First-principles data

1. diffusion of the interstitial O along the Σ5 (310)[001] symmetric tilt grain boundary in fluorite CoSi2: r2SCAN meta-GGA (remark: not checked against measurements) segregation energy from the same defect in bulk CoSi2 (negative if bound) -1.50 eV